DFT results

compound; case; method; remark; result
N on O's site in amorphous In-Zn oxide (In:Zn = 1:2); at an O site originally bonded to Zn at 1.86 Å, Zn at 1.90 Å, Zn at 1.90 Å; r2SCAN; "a learned potential made the glass; not checked against measurements, and a related check on crystals missed; a single hole may be bound too weakly; one site in one model"; "transition level below conduction band (+1/0) 0.42 eV; transition level below conduction band (0/-1) 0.05 eV; transition level above valence band (+1/0) 0.69 eV; transition level above valence band (0/-1) 1.06 eV"
Pca2_1 HfO2 (011) slab in vacuum (8 cation layers); polar axis c, at +3% biaxial strain, with 1 × (OH⁻ added on the positive face and H⁺ added on the negative face) per 39 Å² cell; r2SCAN+rVV10; "not checked against measurements; sensitive to the arrangement of H; the k-mesh can miss a band edge"; "ionisation energy (polarization's positive face) 7.00 eV; ionisation energy (polarization's negative face) 5.20 eV; electron affinity (polarization's positive face) 3.32 eV; electron affinity (polarization's negative face) 1.52 eV; calculated band gap (counting any surface states) 3.68 eV"
appearance of O⁺ from gaseous SO2Cl under electron impact (co-products: SOCl + 2 e⁻); -; CCSD(T)//ωB97X-D3(BJ); not checked against measurements; thermochemical threshold energy at 0 K 17.09 eV
the reaction SiH3F* → SiH2F* + H* on Si/Ti-terminated C54-TiSi2(131) (axes a < b < c); -; r2SCAN+rVV10//rev-vdW-DF2; the same calculation in rev-vdW-DF2 missed its lab check; "activation barrier from the adsorbed reactant 0.12 eV; energy of the transition state relative to the gas-phase reactant -1.29 eV"